Calculated properties

Formula; Symmetry; Method; States at the Fermi level [per eV per atom]
LiSn2Br6; Pnnm; r2SCAN+rVV10; 0.32
FePd2Te2; Ibam, No. 72; r2SCAN; 0.43